DFT results

Hg4Be3Se2Te5 (R3m) by PET-OMAD-S (machine-learned potential) -> energy of formation -0.2 eV per atom
Hf2ReMn3 (R-3m) by DFT-PBEsol -> energy of formation -0.3 eV per atom